{"formula": "AuCu3-type LaBi₃", "xc": "PBE+D3", "volume per atom [Å3/atom]": 31.2}
{"formula": "Si2CGe", "sg": "R3m", "case": "+0.5% biaxial strain in the (0001) plane", "xc": "LDA", "volume per atom [Å3/atom]": 14.6}
{"formula": "orthorhombic Sr₂Co₄AsSb₃", "sg": "Amm2", "xc": "GGA-PBE", "unit-cell edge length a [Å]": 6.122, "length of lattice vector b [Å]": 6.111, "unit cell dimension c [Å]": 11.02}
{"formula": "cubic trinickel aluminide", "sg": "Fm-3m", "xc": "GGA-PBEsol", "Fermi velocity averaged over the Fermi surface [10⁵ m/s]": 2.952}